First-principles data

r2SCAN+rVV10//rev-vdW-DF2 gives CF3C(O)CC(CF)O* → CC(O)CC(CF3)O* + F* on Al/Cu-terminated θ-CuAl2(101) (remark: the same calculation in rev-vdW-DF2 missed its lab check) an E_a from the adsorbed reactant of 0.23 eV.